DFT results

r2SCAN meta-GGA gives ZrTi2C [R-3m] a formation enthalpy of -0.53 eV atom⁻¹.

r2SCAN meta-GGA gives Ba2CuCoN2 [P2/c] a formation enthalpy of -0.52 eV atom⁻¹.

r2SCAN+U predicts that Ni2HfO4 [Cmmm] has a formation enthalpy of -2.13 eV atom⁻¹.

r2SCAN+rVV10 predicts that Sc2BiF3 [No. 10] has a formation enthalpy of -3.10 eV atom⁻¹.